* filled skutterudite Fe$_{4}$ThP$_{12}$, neutral V$_{P}$ defect, 34-atom supercell: GGA-PBEsol (remark: doubtful) total spin moment m$_{s}$ of the cell 0.263 Bohr magnetons, largest on-site spin moment 0.034 Bohr magnetons
* Sn$_{2}$Pd$_{2}$Ba (P4/nmm), (100) facet, 4.7 Å thick: r²SCAN+D3(BJ)-ATM surface energy per unit area 0.86 J/m^2